ZnBe2Te3 in No. 44 / r2SCAN+rVV10 / magnetic moment: 0.0 μB per atom
Ni2Pt3 in C2/m / r²SCAN / magnetic moment: 0.6 μB per atom
Lu2BiGa3Mo2O12 in No. 142 / r2SCAN+U (remark: the magnetic order is undecided) / magnetic moment: 0.0 μB per atom
Sn(OH)I in No. 11 / rev-vdW-DF2 / magnetic moment: 0.0 μB per atom
SrZn2OTe2 in No. 160 / r²SCAN / magnetic moment: 0.0 μB per atom
bismuth iridate pyrochlore / r²SCAN / magnetic moment: 0.0 μB per atom
Cu3P in P63cm / r2SCAN+rVV10 / magnetic moment: 0.0 μB per atom
Ac3Co2NbO9 in P21/c / r2SCAN+U / magnetic moment: 0.0 μB per atom
Lu4CON2 in No. 166 / r²SCAN (remark: the magnetic order is undecided) / magnetic moment: 0.0 μB per atom
thulium disulfide in No. 129 / r2SCAN+rVV10 (remark: 4f moments left out) / magnetic moment: 0.0 μB per atom
Ti2Ni2GeSi in P-4m2 / r²SCAN / magnetic moment: 0.0 μB per atom
Cd3Se4 in No. 113 / r2SCAN+D4 / magnetic moment: 0.0 μB per atom
ScMg3P3 in No. 160 / HSE / magnetic moment: 0.0 μB per atom
DyNi3Al9 in No. 155 / r²SCAN (remark: 4f moments left out) / magnetic moment: 0.0 μB per atom
Sn2Ta2O9 in No. 15 / r²SCAN / magnetic moment: 0.0 μB per atom
Cu2CdPtO4 in C2/m / r2SCAN+rVV10 / magnetic moment: 0.0 μB per atom